We ran r2SCAN shifted to the HSE06 gap on tetragonal LiRh4Sb4Ta3 (No. 121) and found that its real part of the refractive index at 589 nm with the electric field perpendicular to c is 4.82 and its index of refraction along c at a wavelength of 589 nm is 4.78.